DFT results

elpasolite Rb₂NaCrF₆, (110) slab, 5.9 Å slab | DFT-r2SCAN | surface energy σ: 0.53 J/m2
MgPdAu₆ (space group I4/mmm), (100) slab, 4.0 Å slab | DFT-HSE06 (remark: doubtful: it includes the strain energy of another functional's geometry) | surface energy σ: 1.13 J/m2
BaPdSi (space group P2₁3), (001) slab, 10.0 Å slab | DFT-r2SCAN | surface energy σ: 0.98 J/m2
Ag₄ZnIn₂ (space group C2/m), (001) slab, 14.6 Å slab | PET-OMat-S (machine-learned potential) | surface energy σ: 0.50 J/m2
CdZn3Se3Te (space group P3m1), (11-20) surface, 6.2 Å film | DFT-r2SCAN | surface energy σ: 0.26 J/m2
Pt6Ga8Ge (space group R-3), (10-11) surface, 11.8 Å film | DFT-PBEsol | surface energy σ: 1.44 J/m2
Mg₃ZnAl (space group C2/m), (110) slab, 16.7 Å slab | r²SCAN-L (remark: doubtful: it includes the strain energy of another functional's geometry) | surface energy σ: 0.75 J/m2
TbNiAl₂ (space group Cmcm), (001) slab, 10.3 Å slab | PET-OMat-S (machine-learned potential) | surface energy σ: 1.60 J/m2
Ag4Zn5 (space group I4/mmm), (100) surface, 4.1 Å film | DFT-r2SCAN | surface energy σ: 1.07 J/m2
RbPdF₆ (space group R3̄m), (112̄0) slab, 7.7 Å slab | PET-MAD-S 1.6 (machine-learned potential) | surface energy σ: 0.14 J/m2
CaMgYZn (space group P4mm), (110) slab, 10.1 Å slab | DFT-PBEsol | surface energy σ: 0.85 J/m2
RbK₂H₂F (space group I4/mmm), (001) slab, 8.4 Å slab | DFT-HSE06 | surface energy σ: 0.15 J/m2
Co₄Al₅Si (space group C2/m), (010) slab, 5.9 Å slab | DFT-PBEsol | surface energy σ: 2.02 J/m2
BaMg₂Bi₂ (space group I4/mmm), (101) slab, 8.8 Å slab | DFT-PBEsol | surface energy σ: 0.50 J/m2
Mn₃Au₄ (space group I4/mmm), (110) slab, 9.3 Å slab | PET-OMat-S (machine-learned potential) (remark: not the ground state) | surface energy σ: 0.87 J/m2
SrIr2As2 (space group I4/mmm), (100) surface, 4.0 Å film | DFT-PBEsol | surface energy σ: 1.07 J/m2
Hf₂S₃ (space group C2/m), (010) slab, 10.6 Å slab | DFT-HSE06 (remark: doubtful: it includes the strain energy of another functional's geometry) | surface energy σ: 0.71 J/m2
Ti₂Al (space group P6̄2m), (101̄0) slab, 8.7 Å slab | SG4 (remark: doubtful: it includes the strain energy of another functional's geometry) | surface energy σ: 1.98 J/m2
Pt3Te2 (space group R32), (10-10) surface, 7.8 Å film | r²SCAN+SOC (remark: doubtful: it includes the strain energy of another functional's geometry) | surface energy σ: 0.65 J/m2
Ba3Se2Po (space group P-3m1), (10-10) surface, 12.3 Å film | DFT-HSE06 | surface energy σ: 0.77 J/m2
Ge2Si2C (space group Imm2), (100) surface, 7.1 Å film | DFT-HSE06 (remark: doubtful: it includes the strain energy of another functional's geometry) | surface energy σ: 1.31 J/m2
Mg₂Ga (space group P6̄2m), (101̄0) slab, 18.7 Å slab | vdW-DF2 (remark: doubtful: it includes the strain energy of another functional's geometry) | surface energy σ: 0.46 J/m2
TiV₂Ir (space group F4̄3m), (110) slab, 6.4 Å slab | PET-OMat-S (machine-learned potential) | surface energy σ: 2.37 J/m2
Ba₂Ag₂CoO₂Se₂ (space group I4/mmm), (100) slab, 6.0 Å slab | DFT-HSE06 (remark: doubtful: it includes the strain energy of another functional's geometry) | surface energy σ: 0.73 J/m2
HfTaNb2C4 (space group R3m), (11-20) surface, 7.9 Å film | PET-MAD-S 1.6 (machine-learned potential) | surface energy σ: 3.61 J/m2
MnPdP (space group P4/nmm), (100) slab, 9.1 Å slab | DFT-r2SCAN | surface energy σ: 1.09 J/m2
Cs2Pt3Te4 (space group Fmmm), (110) surface, 12.1 Å film | PET-OMAD-S+D3(BJ) (machine-learned potential) | surface energy σ: 0.90 J/m2
AuAgIn (space group I4mm), (110) surface, 15.2 Å film | r²SCAN+SOC (remark: doubtful: it includes the strain energy of another functional's geometry) | surface energy σ: 0.50 J/m2
ScPdNiGa (space group F4̄3m), (110) slab, 4.3 Å slab | SevenNet-l3i5 (machine-learned potential) | surface energy σ: 0.94 J/m2
Ba2YO3F (space group P4/nmm), (100) surface, 8.7 Å film | DFT-r2SCAN | surface energy σ: 0.67 J/m2
TiPt₂Zn₂ (space group C2/m), (100) slab, 9.2 Å slab | SevenNet-l3i5 (machine-learned potential) | surface energy σ: 1.42 J/m2
cobalt digermanide (space group C2/m), (100) slab, 14.4 Å slab | DFT-HSE06 (remark: doubtful: it includes the strain energy of another functional's geometry) | surface energy σ: 1.18 J/m2